We ran r²SCAN with the coupling to phonons on Y3InN2 (space group P6_3/mmc, #194) and found that its electronic heat capacity coefficient calculated with r2SCAN, after any correction for spin-orbit interaction is 7.50 mJ/(mol K²).